First-principles data

Formula, System, Method, Remark, ¹⁷O quadrupole coupling constant [MHz], Asymmetry parameter of the electric-field-gradient (EFG) tensor
alpha-quartz silicon dioxide, "Sb substituting for Si (SbSi), charge 0, spin 1/2, about C1 symmetry, nucleus: O with 1 Si at 1.63 Å and 1 Sb at 1.99 Å, 1.99 Å from the atom with the most spin", HSE06 hybrid DFT, "the sign means little, as η is near 1", 4.83, 0.99